First-principles data

r²SCAN+rVV10 run on SiS2 (silicon(IV) sulfide) (C2, #5) finished: electron mass 5° off the [101] direction = 0.34 m_e, m_e*[010] = 2.2 m_e, electron mass 8° off the [10−1] direction = 4.7 m_e
r²SCAN+U run on Ti4Ni15O24 (P-3m1, #164) finished: m_e* in the ab plane = 2.7 m_e
r²SCAN+U run on InMnBi2O6 (P1, #1) finished: electron mass 13° off the [110] direction = 0.96 m_e, electron mass 12° off the [1−10] direction = 1.2 m_e, electron effective mass at 6° from the normal to the ab plane = 5.0 m_e
r²SCAN+rVV10 run on Rb2ThSnTe4 (P2/m) finished: m_e*[010] = 0.46 m_e, effective electron mass m*_e (∥ [101]) = 0.73 m_e, electron mass 6° off the [10−1] direction = 12 m_e